| compound | case | functional | remark | result |
|---|---|---|---|---|
| F-modified hydroxylated m-HfO₂(1̄11) (2.3 terminal + 2.3 bridging OH/nm², 3.1 OH/nm² replaced by F) | recoil ejection of F from the surface, kick along the outward normal to the F atom, which has 2 F-Hf bonds to the surface and lies 1.11 Å below the highest atom, 1.31 nm² cell at 0 K | r2SCAN molecular dynamics | not checked against measurements | residual outward Ek of escaped F (est., E_recoil = 8.796 eV) 0.56 eV; residual outward Ek of escaped F (est., E_recoil = 10.7 eV) 2.49 eV |
| SiCl₂N(CH₃)₂ on Si-terminated Mo₅Si₃(110) | - | rev-vdW-DF2 | - | d_min(N–Mo), adsorbate N to surface Mo 2.44 Å; d_min(Si–Mo), adsorbate Si to surface Mo 2.47 Å; adsorbate C–N bond length 1.49 Å; adsorbate N–Si bond length 1.83 Å; max. Si-Cl bond length (adsorbate) 2.13 Å |
| one adsorbed Nb atom at a close-packed step edge of Nb(110) | - | r2SCAN+rVV10 | the slab's magnetism may be an artefact | adatom energy at the step bottom relative to the terrace -1.227 eV |
| bond scission in adsorbed N₂H₄ to give 2 NH₂* on Rh(100) | - | optB88-vdW//rev-vdW-DF2 | the same calculation in rev-vdW-DF2 missed its lab check | ETS − EIS, with the adsorbed reactant as initial state 0.37 eV; ETS − E(gas-phase reactant) -1.29 eV |
| 4H-SiC | V_C-O_C associate, on the hexagonal site of C and the quasi-cubic site of C, net spin 1 μB at charge +3 and 0 μB at charge +2 | HISS | one charge is never the lowest (negative U); the pair isn't bound at some charges; such barriers missed their lab check, and real ones can be far lower | classical hole capture barrier at charge +2 from the configuration coordinate diagram 0.00 eV; Marcus hole-capture barrier, q = +2 0.00 eV |
| O-site N in amorphous Ga-Zn mixed oxide ([Ga]:[Zn] = 5:1) | at an O site originally bonded to Ga at 1.84 Å, Ga at 1.88 Å, Ga at 1.90 Å | DFT-r2SCAN | a learned potential made the glass; not checked against measurements, and a related check on crystals missed; one site in one model | trap level Et − Ev (-1/+1) 0.79 eV |
| outward diffusion of B at the ferromagnetic Ni(111) surface | 2.1 B atoms/nm², from its most stable site 2.15 to 4.3 Å deep to that up to 2.15 Å deep | rev-vdW-DF2 + harmonic transition-state theory | not checked against measurements | log₁₀ rate constant (s⁻¹) at 200 °C -1.8; log₁₀ rate constant (s⁻¹) at 300 °C 0.8; log₁₀ rate constant (s⁻¹) at 400 °C 2.7 |
| SiO₂(101) (α-cristobalite, single SiOH: 4.9 nm⁻²) | S atom (in C6H17HfN2S; bonded to H and Hf; accepting an H bond from O) of the adsorbed product of the step O-Hf(NEtMe)3* + H2S → O-Hf(NEtMe)2(SH)* + HNEtMe (earlier: Hf(NEtMe)4 binds at O-H and loses NEtMe as HNEtMe), coverage 0.61 per nm² | HSE06 ΔSCF on r2SCAN+rVV10 geometries | not checked against measurements; the product may have lower forms | S 2p3/2 binding energy shift relative to S bonded to 2 H in gas-phase H₂S -2.66 eV |